Calculated properties

compound	symmetry	case	theory	result	measured
Pb$_2$PdO$_3$	Immm, #71	-	GGA-PBE	cell volume per atom 16.1 A^3/atom	-
HgZnSiSe$_2$S$_2$	P$\bar{4}$, #81	(110)-plane biaxial strain: +3%, cell clamped out of plane	GGA-PBEsol	mean nearest-neighbor separation 2.310 Å; shortest Se–X distance (X in the first shell) 2.303 Å; distance from selenium to the furthest atom in its first coordination sphere 2.675 Å	-
ScIn$_3$O$_6$	R3, #146	+1.5% equibiaxial strain in (0001)	GGA-PBEsol	ΔE vs. the undeformed cell 5.204 meV per atom; avg. in-plane stress (+ = tension) 4.612 GPa	-
Hf$_3$Nb	Pmm2, #25	-	GGA-PBE	N(E) within ~0.2 eV of E$_F$ 0.936 states/eV per atom; average electron speed at the Fermi level 3.453 10⁵ m/s	-
ordered W$_{0.5}$Mo$_{0.5}$S$_2$	Cm, #8	-1.2% equibiaxial strain in (100)	GFN1-xTB (tight binding)	theoretical direct gap E$_g$,dir 1.792 eV	unstrained W0.5Mo0.5S2 (alloy, P63/mmc): smallest direct gap = 1.86 eV (300 K, A exciton transition energy, exciton binding not added)
ordered Ta$_{1.5}$Nb$_{1.5}$Si$_2$	Amm2, #38	-	GGA-PBE	distance from tantalum to the furthest atom in its first coordination sphere 2.691 Å	-
GaN (gallium(III) nitride)	-	-	GW (G0W0 from PBE)	theoretical direct gap E$_g$,dir 2.917 eV	band gap = 3.4 eV (hexagonal)
ilmenite magnesium metastannate	-	-0.5% equibiaxial strain in (0001)	WC	cell volume per atom 11.6 A^3/atom	-
TaS$_2$ (tantalum(IV) sulfide)	-	ultrathin sheet, biaxially strained in plane by -0.8%	GGA-PBE	lowest zone-center optical phonon frequency (negative if imaginary) 221.6 cm⁻¹	-
Ca$_5$V$_2$BiO$_{10}$	P1, #1	-	PBE+U	cell volume per atom 13.8 A^3/atom	-
Fe$_3$CoPt$_4$	C2/m, #12	-	r²SCAN	net magnetic moment μ 1.64 μB/atom	-
Ca$_2$H$_3$PO$_6$	P$\bar{6}$2m, #189	+1.2% uniaxial strain parallel to [0001]	r²SCAN	length of lattice vector a 6.484 Å; c 3.457 Å; ρ$_{calc}$ 2.772 g cm⁻³; mean nearest-neighbor separation 1.399 Å; shortest P–X distance (X in the first shell) 1.475 Å; distance from phosphorus to the furthest atom in its first coordination sphere 1.475 Å	-